DFT results

At the HSE06 level, monoclinic InCsBr3 in P2_1/c, no. 14 shows a computed band-gap energy of 3.86 eV.
At the r²SCAN+rVV10 level, monoclinic W10Si20N40Se3 in C2, no. 5 shows a mass density of 6.00 g/cm^3 and an E_coh per atom of 6.32 eV per atom.
At the r2SCAN level, tetragonal CaBaLi2N2 in P-4m2, no. 115 shows a magnetic moment of 0.00 μ_B/atom.
According to PBE, trigonal MnLi4N5 in P-3, no. 147 has a magnetic moment of 0.00 μ_B/atom.